Calculated properties

[GGA-PBEsol] MgO, slab cut parallel to the (110) plane, thickness ≈ 12 Å, Co substituted for the outermost Mg: average nearest-neighbor distance = 2.056 Å, distance between the outermost atomic planes = 10.31 Å, nearest-neighbor distance between a substituted site and the rest of the film = 2.029 Å